First-principles data

At the r2SCAN level, rhombohedral Sc-Mg compound Sc6Mg7 (R-3m, rhombohedral) shows a smallest magnesium–magnesium separation d_min of 2.86 angstrom, a smallest scandium–scandium separation d_min of 2.89 angstrom and a minimum Sc–Mg interatomic distance of 3.23 angstrom.